First-principles data

CsNi3FeO8 (space group R-3m), interstitial O | r²SCAN+U (remark: may include the filling of a band) | binding energy of one added O atom -0.26 eV
Ti5SiSb3 (space group #63), point defect O_i | r2SCAN | binding energy of one added O atom 2.95 eV | volume that one added O atom takes up 11.0 Å³ | change of the cell's net moment with one O atom added 0.00 μB
NbB (space group #62), point defect O_i | r2SCAN (remark: sensitive to the k-mesh) | binding energy of one added O atom 0.02 eV
Zr2Pb (space group #194), point defect O_i | r2SCAN | binding energy of one added O atom 3.64 eV | volume that one added O atom takes up 13.6 Å³ | change of the cell's net moment with one O atom added 0.37 μB
Zr2Ga (space group #194), point defect O_i | r2SCAN | binding energy of one added O atom 4.03 eV | volume that one added O atom takes up 8.5 Å³ | change of the cell's net moment with one O atom added 0.00 μB
Hf2Sn (space group #62), point defect O_i | r2SCAN | binding energy of one added O atom 4.40 eV | volume that one added O atom takes up 6.2 Å³ | change of the cell's net moment with one O atom added 0.00 μB
SnV2O7 (space group Pa-3), interstitial O | r2SCAN | binding energy of one added O atom -1.24 eV | volume that one added O atom takes up 6.3 Å³ | change of the cell's net moment with one O atom added 0.00 μB
La2CuO4 (space group Cmce), interstitial O | r2SCAN | binding energy of one added O atom -0.22 eV | volume that one added O atom takes up 4.5 Å³ | change of the cell's net moment with one O atom added 0.00 μB
Ta5Ge2Si (space group #140), point defect O_i | r2SCAN | binding energy of one added O atom 2.46 eV | volume that one added O atom takes up 9.7 Å³ | change of the cell's net moment with one O atom added 0.00 μB
Nb3B2 (space group #127), point defect O_i | MS2 (remark: sensitive to the k-mesh) | binding energy of one added O atom 1.28 eV
NbGe2 (space group #70), point defect O_i | r2SCAN (remark: in a cell of 12 atoms) | binding energy of one added O atom 0.83 eV | volume that one added O atom takes up 29.4 Å³
Hf2ReIr (space group #123), point defect O_i | r2SCAN | binding energy of one added O atom 2.24 eV | volume that one added O atom takes up 6.9 Å³ | change of the cell's net moment with one O atom added 0.00 μB